First-principles data

With r2SCAN, with a core hole, we obtain for tetragonal ZnSc9N10 (P4/m, No. 83) a mean Sc 2p3/2 binding energy with a core hole of 397.85 eV and a range of the Sc 2p3/2 binding energies over the sites of 0.13 eV.